Calculations on rhombohedral Sn3Te4 (space group R-3m, #166) with rVV10 yield a formation energy from the elements of -0.2 eV atom⁻¹.

With MGGAC, we obtain for monoclinic Ge2Bi2S5 (space group Cm, #8) (remark: doubtful) an average electron effective mass of 0.30 m_e.

Calculations on ScAu6Zn (space group C2/m) (C2/m order) with HSE yield a computed VBM–CBM gap of 0.0 eV.

Calculations on hexagonal AuMn5 (space group P-62m, #189) with GGA-PBEsol (remark: doubtful: two programs disagree under PBEsol) yield an elastic modulus C33 of 474.9 GPa.

Calculations on hexagonal AlGaSe2 (space group P-6m2, #187) with rev-vdW-DF2 yield an average electron effective mass of 0.55 m_e.

Calculations on hexagonal Al3Co2W3 (space group P-62m, #189) (+1.2% biaxial strain in the (11-20) plane) with r²SCAN+SOC yield an atomic volume of 14 Å3/atom.

Calculations on cubic As4GeS8 (space group F-43m, #216) with HSE yield a cell length a of 10.54 Å, a mass density of 3.562 g/cm³, an average nearest-neighbor distance of 2.333 Å, a shortest As–X distance (X in the first shell) of 2.405 Å and a longest As bond length in the first coordination shell of 2.792 Å.

Calculations on rhombohedral Al5GaInP7 (space group R3m, #160) (+2% biaxial strain in the (0001) plane, other dimensions held) with r²SCAN+rVV10 yield a computed VBM–CBM gap of 1.6 eV.

Calculations on Ba2ScNbO6 (space group Amm2) (-1.5% biaxial strain in the (010) plane) with GGA-PBEsol yield a longest Ba bond length in the first coordination shell of 3.012 Å and an out-of-plane strain normal to (010) of 0.912 %.

With MACE-MPA-0 (machine-learned potential), we obtain for tetragonal In3NiMn2 (space group P4/mmm, #123) a frequency of the lowest Γ-point optical mode (negative values denote imaginary frequencies) of 65.25 cm⁻¹.

With r²SCAN+D3(BJ), we obtain for orthorhombic SO2Cl2 (space group Fdd2, #43) a formation energy from the elements of -0.9 eV atom⁻¹.

Calculations on VZnGa2 (space group I-4m2) (+2.4% uniaxial strain along [001], other dimensions held) with r²SCAN yield an average nearest-neighbor distance of 2.576 Å, a shortest Zn–X distance (X in the first shell) of 2.576 Å and a longest Zn bond length in the first coordination shell of 2.857 Å.

Calculations on tetragonal HfIn2Br5I (space group I4mm, #107) with rev-vdW-DF2 yield an atomic volume of 34 Å3/atom.

With DFT-LDA, we obtain for Cd3Be2S5 (space group Imm2) (on the lattice of Cd3Be2Se5) a computed VBM–CBM gap of 1.2 eV.

With rev-vdW-DF2, we obtain for tetragonal AlCuNiCo (space group P4mm, #99) (remark: doubtful: it includes the strain energy of another functional's geometry) a formation energy from the elements of -0.1 eV atom⁻¹.

Calculations on monoclinic K2RbCsCl4 (space group P2/m, #10) with WC yield an average electron effective mass of 0.43 m_e.